Task: estimate the PET-OMat-S (machine-learned potential) result for rhombohedral HfWCN (space group R3m).
Answer: arithmetic mean of the Voigt and Reuss shear moduli 152.9 GPa, polycrystalline Young's modulus (Hill) 390.7 GPa, elastic constant C11 491.1 GPa, elastic constant C12 201.7 GPa, elastic constant C13 197.4 GPa and elastic constant C33 466.2 GPa